Computed values

compound  case  method  remark  quadrupole coupling C_Q of ¹⁷O [MHz]
low-density a-InGaZnO₄ (ρ = 4.75 g/cm³)  O atom (bonded to 2 Ga and 1 Zn at 1.83 to 1.94 Å), defect-free quenched configuration #7  r2SCAN with semicore states  such values missed their lab check; a learned potential made the glass  5.70